DFT results

NbMoSi (Pnma), neutral Si vacancy, 24-atom cell, from the pure elements / PET-OMAD-S (machine-learned potential) / formation energy: 3.40 eV
orthorhombic TaNb2MoS8 (Pmm2, #25) / HISS+SOC / density of states within about 0.4 eV of the Fermi level: 0.338 states/eV per atom
tetragonal YIrSi3(100) slab (I4mm, #107), 6.2 Å film / r2SCAN+SOC (remark: doubtful: it includes the strain energy of another functional's geometry) / surface energy: 1.35 J/m2
MgIr8, thin (110)-oriented layer, about 12 Å thick ({100} on the underlying cubic axes) / SG4 / density of states within about 0.2 eV of the Fermi level: 1.121 states/eV per atom